DFT results

Experimentally, TaN (phase not stated) has a work function of 4.3 eV (film, approximate, gate metal). r²SCAN gives a (11-20)-oriented surface of WC-type tantalum nitride (4.4 Å film) a work function φ of 4.30 eV.
GGA-PBEsol predicts that a (110) film of NiAg (about 8 Å thick, with Li for the outermost Ag) has a work function φ of 3.42 eV.